Computed values

Task: estimate the r2SCAN with HSE06 band edges result for GdSi on AlAs(001) (remark: this method failed a lab check: a barrier's change between two contacts on one III–V crystal; this method failed a lab check: a barrier's change between two nitrides or other such compounds on Si or Ge; 4f levels left out).
Answer: barrier height Φ$_{Bn}$ 0.391 eV and barrier height Φ$_{Bp}$ 1.60 eV

Task: estimate the r2SCAN+rVV10 with HSE06 band edges result for the Na (110)/InP (110) contact (remark: this method failed a lab check: a barrier's change between two metals on one substrate).
Answer: barrier height Φ$_{Bn}$ 0.756 eV and barrier height Φ$_{Bp}$ 0.626 eV

Experiment gives Ag on GaAs a Schottky barrier for electrons of 0.88 eV (single crystal, (110) face, n-type, clean surface, internal photoemission) and a Schottky barrier for holes of 0.63 eV (thick diode, I-V).
Task: estimate the r2SCAN+rVV10 with HSE06 band edges result for the Ag (110)/GaAs (110) contact (remark: this method failed a lab check: a barrier's change between two metals on one substrate).
Answer: barrier height Φ$_{Bn}$ 0.777 eV and barrier height Φ$_{Bp}$ 0.529 eV

Q: What does r2SCAN+rVV10 with HSE06 band edges give for the Au (110)/Ba$_{3}$MgNb$_{2}$O$_{9}$ (11$\bar{2}$0) contact, lattice match 3 (remark: this method failed a lab check: a barrier's change between two metals on one substrate)?
A: The barrier height Φ$_{Bn}$ is 1.47 eV and the barrier height Φ$_{Bp}$ is 2.78 eV.

Task: estimate the r2SCAN+rVV10 with HSE06 band edges result for the Mg (0001)–1L-WSSe (Se side down) interface (remark: this method failed a lab check: a barrier's change between two contacts, against spectra).
Answer: barrier height Φ$_{Bn}$ 0.642 eV and barrier height Φ$_{Bp}$ 1.29 eV

Q: What does r2SCAN+rVV10 with HSE06 band edges give for the Cr (110)/AlInAs$_{2}$ (100) [zincblende (110)] contact (remark: this method failed a lab check: a barrier's change between two metals on one substrate)?
A: The barrier height Φ$_{Bn}$ is 0.173 eV and the barrier height Φ$_{Bp}$ is 1.23 eV.

Q: What does r2SCAN+rVV10 with HSE06 band edges give for Fm-3m Ag(100) on F-43m Li2AgSb(100) (remark: this method failed a lab check: a barrier's change between two metals on one substrate)?
A: The barrier height Φ$_{Bn}$ is 1.01 eV and the barrier height Φ$_{Bp}$ is -0.344 eV.

Q: What does r2SCAN+rVV10 with HSE06 band edges give for the Zr$_{2}$InN (10$\bar{1}$0)/Ag$_{3}$PS$_{4}$ (010) contact (remark: this method failed a lab check: a barrier's change between two metals on one substrate)?
A: The barrier height Φ$_{Bn}$ is 1.30 eV and the barrier height Φ$_{Bp}$ is 0.998 eV.